Computed values

Calculations on the Sb primary knock-on atom (PKA) in Sb₂Te₃ (tetradymite structure, bonded to 6 Te, 140-atom cell at 0 K, at r2SCAN+rVV10's lattice, kicked about 3° off [10-10], 42° from pointing at a bonded neighbour, on a line that passes 2.1 Å from the Te atom 2.4 Å ahead, one trajectory after a recoil of 9.95 eV) with r2SCAN molecular dynamics yield a number of surviving interstitials, off-site atoms and antisites of 1, a number of atoms relocated to another lattice site of their own species of 0.00 and a final distance of the primary recoil atom from its original lattice site of 2.6 Å.